Simulation summary

- Hg3SeTe2 (space group P3m1), (11-20) surface, 9.0 Å film: DFT-LDA ionization potential 5.20 eV
- MgO (magnesium monoxide) (space group Fm-3m), (001) surface, d_slab = 17.0 Å: DFT (PBE) ionization potential 5.23 eV [experimental value: MgO (Fm-3m): ionisation energy = 9.1 eV (UPS)]
- HgCdSeTe (space group R3m), (11-20) surface, 9.1 Å film: DFT (PBEsol) ionization potential 5.35 eV
- CrPS4 (chromium phosphorus tetrasulfide) (space group C2/m), two-dimensional crystal, 1-layer-thick film: rev-vdW-DF2 ionization potential 5.86 eV
- Mg3Se2S(010) surface (space group Cmc21), d_slab = 7.2 Å: DFT (PBEsol) ionization potential 6.35 eV
- Ga3Te2Se (space group C2/m), two-dimensional crystal, 2-layer stack: revPBE+D3(BJ) ionization potential 4.96 eV
- InGa2N3(100) surface (space group Cmc21), d_slab = 14.9 Å: revPBE+D3(BJ) ionization potential 5.98 eV
- BO2N (space group Pmm2), two-dimensional crystal, 1-layer-thick film: PBE+D4 (remark: doubtful) ionization potential 7.54 eV
- SnSiO4 (space group Cmmm), (010) surface, 12.9 Å film: HSE06@PBE ionization potential 8.59 eV
- In3PAsSb(11-20) surface (space group P3m1), d_slab = 4.4 Å: DFT (PBE) ionization potential 5.09 eV
- WMo3SSe7 (space group Cm), two-dimensional crystal, 2-layer stack: optB86b-vdW (remark: doubtful) ionization potential 5.38 eV
- beta-Ge3N4 (space group P63/m), (0001) surface, 6.2 Å film: DFT (PBE) ionization potential 6.20 eV
- HfWO4(100) surface (space group P21), d_slab = 9.8 Å: DFT (PBEsol) ionization potential 4.58 eV
- La2S3 (dilanthanum trisulfide) (space group Pnma), (010) surface, d_slab = 8.2 Å: DFT-LDA ionization potential 5.11 eV
- AlN (aluminium nitride), film, in (110) orientation,, ~11 Å thick, outermost Al replaced by Ga: rSCAN ionization potential 6.27 eV
- BiSbSeTe2, neutral Te_Se defect in a sheet, supercell of 35 atoms: hybrid DFT (HSE06) (remark: doubtful) ionization potential 5.58 eV
- Si5C (space group I-4m2), (100) surface, 5.3 Å film, hydrogen-capped: PBE+D3 ionization potential 4.07 eV
- CdGa4As4S (space group R3m), (11-20) surface, 6.0 Å film: DFT (r2SCAN) ionization potential 5.40 eV
- HfNF(100) surface (space group Pmn21), d_slab = 5.0 Å: DFT (PBEsol) ionization potential 5.90 eV
- Sc4SeS5, neutral Vac_S defect (site 3 of 5) in a sheet, supercell of 30 atoms: DFT (PBE) (remark: doubtful) ionization potential 5.09 eV
- NbVO5(100) surface (space group Pmn21), d_slab = 7.4 Å: LAK ionization potential 7.39 eV
- ZrSnS4 (space group P2/m), two-dimensional crystal, 1-layer-thick film: revTPSS ionization potential 6.60 eV
- PbI2 (space group P42/mnm), (001) surface, 11.8 Å film: DFT (PBE) ionization potential 5.87 eV
- HfPtGe2(100) surface (space group Pmn21), d_slab = 3.8 Å: DFT (PBEsol) ionization potential 4.23 eV